According to the study of a defect in HSE06 (with r2SCAN+rVV10's lattice and size correction), Sb at the Te position in Mg2TeSe (I-42d) has a donor ionisation energy EC − ED calculated with HSE06 of 2.30 eV, a HSE06 defect acceptor level above the VBM of 1.44 eV and a HSE06 energy separation between the deepest defect level and the nearest band edge of 1.44 eV.